Simulation summary

compound; space group; case; method; adsorption energy of CO by HSE06 [eV]
Sc₂Te₃; Fddd; (100) face; the study of adsorption in HSE06 (starting from r2SCAN's structures); -0.61
Li₂IrO₃; C2/m; (331) face, slab: large; the study of adsorption in HSE06 (starting from r2SCAN's structures); -2.35
ordered inverse spinel Mg₂MnO₄; -; (110) face, slab: large; the study of adsorption in HSE06 (starting from r2SCAN's structures); -0.25
delafossite AgAlO₂; R-3m; (01-12) face, slab: large; the study of adsorption in HSE06 (starting from r2SCAN+rVV10's structures); -0.19